Computed values

Cr2MoC (space group No. 63); r2SCAN; net magnetic moment μ 0.00 Bohr magnetons per atom
Na2InVBr6 (space group P1); r2SCAN+U+rVV10; net magnetic moment μ 0.00 Bohr magnetons per atom